DFT results

BCl2(ads) on B-precovered Mo(110) with an B areal density of 23.2 × 10^14 cm⁻², 1.12 nm² cell
functional: optB88-vdW//rev-vdW-DF2
remark: the same calculation in rev-vdW-DF2 missed its lab check on clean surfaces; an adsorbed state may be short-lived
change in E_ads with respect to the pristine surface (positive = less strongly bound): 0.47 eV